DFT results

At the r2SCAN+D3 level, the As1 Se4 Te1(201) surface (C2/m) shows a surface formation energy of 0.27 J m⁻². At the r2SCAN+rVV10 level, the Ag7 Pd1(100) surface (Fm-3m) shows a surface formation energy of 1.38 J m⁻². At the r²SCAN level, the (111) surface of Ba2ZnMoO6 (Fm-3m) shows a surface formation energy of 0.94 J m⁻². At the r²SCAN level, the Ga1 Pt2 Si2(0001) surface (P63/mmc) shows a surface formation energy of 1.23 J m⁻². According to r²SCAN, the Ge2 La2 Pd5(112) surface (P4/mmm) has a surface formation energy of 1.15 J m⁻². According to GGA-PBEsol, the (20-1) surface of Cd2GaBi5 (Cm) has a surface formation energy of 0.29 J m⁻². According to r2SCAN+rVV10, the (0001) surface of Mg2Al2Te2S3 (P-3m1) has a surface formation energy of 0.12 J m⁻². At the r2SCAN+rVV10 level, the In31 S32 Tc1 Te16(010) surface (P1) shows a surface formation energy of 0.52 J m⁻².